Calculated properties

ordered Y2Te0.75Se0.25 (space group Amm2, No. 38) / DFT (PBEsol) / lowest optical phonon at the zone centre (negative if imaginary): 35.89 cm⁻¹
C12H14Ru (space group P212121, No. 19) / rVV10 / lowest optical phonon at the zone centre (negative if imaginary): 29.63 cm⁻¹
Pd-Au-In compound PdAuIn (space group I4mm, No. 107) / PET-OMAD-S (machine-learned potential) / lowest optical phonon at the zone centre (negative if imaginary): 110.5 cm⁻¹
Pt-Co compound PtCo4 (space group I4/m, No. 87) / PET-OMat-S (machine-learned potential) / lowest optical phonon at the zone centre (negative if imaginary): 145.9 cm⁻¹
Ba2Cu2HfS5 (space group C2/m) / PET-MAD-S 1.6 (machine-learned potential) / lowest optical phonon at the zone centre (negative if imaginary): 47.72 cm⁻¹
AgCu (space group P4/mmm) / r2SCAN meta-GGA / lowest optical phonon at the zone centre (negative if imaginary): 142.5 cm⁻¹
AsIn2AlO6 (space group R3, No. 146) / CHGNet 0.3.0 (machine-learned potential) / lowest optical phonon at the zone centre (negative if imaginary): 78.52 cm⁻¹
W-Mo compound W5Mo7 (space group P2/m, No. 10) / PET-OMat-S (machine-learned potential) / lowest optical phonon at the zone centre (negative if imaginary): 115.0 cm⁻¹
ordered YSc0.5Ga0.5N2 (space group Cmmm, No. 65) / r2SCAN meta-GGA / lowest optical phonon at the zone centre (negative if imaginary): -129.8 cm⁻¹
Y-Ru-Zn compound YRu2Zn3 (space group P6/mmm, No. 191) / HSE06 hybrid DFT / lowest optical phonon at the zone centre (negative if imaginary): 90.05 cm⁻¹
Ti3Ru4Zn (space group R-3m) / DFT (PBEsol) / lowest optical phonon at the zone centre (negative if imaginary): 138.5 cm⁻¹
ScBiSe3 (scandium bismuth selenide) (space group P-1, No. 2) / SevenNet-l3i5 (machine-learned potential) / lowest optical phonon at the zone centre (negative if imaginary): 32.52 cm⁻¹
Hf4InC3 (hafnium indium carbide) (space group P63/mmc, No. 194) / MACE-MPA-0 (machine-learned potential) / lowest optical phonon at the zone centre (negative if imaginary): 30.46 cm⁻¹
C6H2F4O2 (space group P21/c), +1% biaxial strain in the (010) plane / rVV10 / lowest optical phonon at the zone centre (negative if imaginary): 47.21 cm⁻¹
Zr-Fe-Pd compound ZrFePd2 (space group I4/mmm, No. 139) / EAM (force field) / lowest optical phonon at the zone centre (negative if imaginary): 138.3 cm⁻¹
Au2CdSnS4 (gold cadmium tin sulfide) (space group Pmn21, No. 31) / PET-OMat-S (machine-learned potential) / lowest optical phonon at the zone centre (negative if imaginary): 18.61 cm⁻¹